Simulation summary

Compound & Space group & Functional & Remark & Enthalpy of mixing ΔH$_{mix}$ from the Cmc21 end members CdHg$_2$SSe$_2$ and ZnHg$_2$SSe$_2$ [meV/atom] \\
\hline
ZnCdHg$_4$S$_2$Se$_4$ & #8 & LC-ωPBE & doubtful: it includes the strain energy of another functional's geometry & 4.294 \\